Simulation summary

Crystal, Space group, Case, measured, Method, Remark, Result
Rb2LiBi, Cmcm, -, -, SCAN, -, cell volume per atom 41.3 Å³/atom
B3As2Sb, I-4m2, at 5 GPa, -, r²SCAN, -, lowest optical phonon frequency at Γ (imaginary shown as negative) 139.8 1/cm; Tr(κL)/3 at room temperature 343.1 W/m·K; lattice thermal conductivity perpendicular to the c axis at room temperature 416.4 W/m·K; directionally averaged lattice thermal conductivity at room temperature without isotope scattering 421.7 W/m·K
Ca2CuZnO4, P4/mmm, -, -, r²SCAN, -, crystallographic density Dx 3.878 g/cc; mean nearest-neighbor separation 1.958 Å; lattice parameter a 3.693 Å; unit cell dimension c 8.570 Å; average distance from the Ca site to its 8 nearest neighbors 2.604 Å
Ba8SiGe3O16, Pm, -, -, r²SCAN, -, calculated band gap 4.99 eV
MgCd3S2Se2, R3m, +1% biaxial strain in the (0001) plane, -, DSH, -, calculated band gap 1.29 eV
BaSr3Bi2In2S10, Cm, -, -, HSE06, doubtful: it includes the strain energy of another functional's geometry, mixing energy relative to Ba2BiInS5 and Sr2BiInS5 in the Cmc21 structure 1.018 meV per atom
LiAlSiO4, I-4, -, LiAlSiO4 (eucryptite): formation enthalpy -2123.3 kJ/mol (298.15 K), RPA@r2SCAN, -, formation energy per atom -3.05 eV atom⁻¹
Cu3C, P6322, -, -, MACE-MPA-0 (machine-learned potential), -, bulk elastic modulus 125 GPa
Na3Li5S4, Pm, -, -, PBEsol, -, bulk elastic modulus 32 GPa
MgCu2SiSe4, I-42m, -, -, PBEsol+D3(BJ)-ATM, -, C33 86.56 GPa; C44 32.59 GPa; ν_VRH 0.356; longitudinal sound speed in the polycrystalline material 4.620 km/s; polycrystalline shear wave velocity 2.183 km/s; elastic-constant Debye temperature TD 265.3 K
InGa4As5, R3m, -, "Ga0.8In0.2As (alloy, F-43m): band gap 1.13 eV (film, 300 K, direct; epitaxial single crystal on (100) GaAs, n = 1e17-1e18 cm-3, electroreflectance)", HSE06, -, calculated band gap 0.83 eV
MnOsAl, P4/nmm, -, -, PET-OMat-S (machine-learned potential), -, cell volume per atom 12.8 Å³/atom
Ti2AgAl3, Cmmm, -, -, r²SCAN, -, DOS near EF (about ±0.2 eV) 0.479 states/eV per atom; ħω_p (directional average) 3.690 eV; orientationally averaged ρλ figure of merit 17.81 10⁻¹⁶ Ω m²
NaIn2I3, Immm, -3% biaxial strain in the (010) plane, -, r²SCAN, -, E(ε) − E(0) 10.52 meV per atom; ⟨σ∥⟩ (tension positive) -1.545 GPa
Ga3AlP2N2, Amm2, -, -, HSE06, -, calculated band gap 0.41 eV
CdIn2GeSbAs3, Cm, -, -, rev-vdW-DF2, doubtful: it includes the strain energy of another functional's geometry, mixing energy relative to CdIn2GeAs4 and CdIn2GeSb4 in the I-42m structure 10.31 meV per atom
Ti2GeN, R-3m, -, -, HSE06, -, lowest optical phonon frequency at Γ (imaginary shown as negative) 116.5 1/cm
CsN3, P4/mmm, -, -, HSE06, -, cell volume per atom 23.4 Å³/atom
MnTiF6, Fm-3m, +2% uniaxial strain along [111], -, r2SCAN+SOC, -, total magnetic moment per atom 0.62 μB/atom
Hf2NbCN, R3m, -, -, HSE06, doubtful: it includes the strain energy of another functional's geometry, formation energy per atom -1.10 eV atom⁻¹
Zr2TiHfN4, I4/mmm, -, -, SevenNet-0 (machine-learned potential), -, C44 67.38 GPa; ν_VRH 0.336; longitudinal sound speed in the polycrystalline material 7.012 km/s; polycrystalline shear wave velocity 3.485 km/s; elastic-constant Debye temperature TD 514.5 K
AlBN2, Pmc21, +0.5% biaxial strain in the (001) plane, -, r²SCAN, -, maximum distance from B to its first-shell neighbors 1.694 Å; out-of-plane strain ε⊥ for the (001) orientation -0.264 %
Hf2PdSi2, Immm, at 1.5 GPa, -, r²SCAN, -, DOS near EF (about ±0.2 eV) 0.487 states/eV per atom
MgTiZnGa, Pmmm, -, -, PBEsol, -, DOS near EF (about ±0.2 eV) 0.455 states/eV per atom; average Fermi velocity 4.330 10⁵ m/s; Hill shear modulus 61.96 GPa; modulus of elasticity (Hill average) 152.3 GPa; ν_VRH 0.229; longitudinal sound speed in the polycrystalline material 5.677 km/s
VCoGe, P63/mmc, -2.4% biaxial strain in the (0001) plane, -, LDA, "doubtful: the average over energy may be far from the value at the Fermi level itself, and can even change the other way", DOS near EF (about ±0.2 eV) 1.003 states/eV per atom
BaYNO, P4/mmm, -, -, B1WC, doubtful, calculated smallest direct gap 0.827 eV
SiGe5N8, Cc, -, -, r²SCAN, -, lattice parameter a 8.147 Å; lattice parameter b 14.04 Å; unit cell dimension c 5.887 Å; crystallographic density Dx 4.966 g/cc; mean nearest-neighbor separation 1.795 Å; angle β between the conventional lattice vectors a and c 90.11 °
CrCuTe4, P2/m, -, -, MS0, -, total magnetic moment per atom 0.48 μB/atom
NbTaAl2, Cmmm, -, -, SevenNet-0 (machine-learned potential), without LO-TO splitting, highest phonon wavenumber at q = 0 (without LO–TO splitting) 342 1/cm
InCu2PSe4, I-42m, -, -, HSE06, -, formation energy per atom -0.20 eV atom⁻¹
fluorite-type SrCl2, Fm-3m, "-2.4% uniaxial strain along [110], other dimensions held", unstrained SrCl2 (Fm-3m): band gap 7.5 eV, evGW0@r2SCAN, -, calculated band gap 8.25 eV
La3Mg2Ga, P-3m1, -, -, PBEsol, -, cell volume per atom 28.0 Å³/atom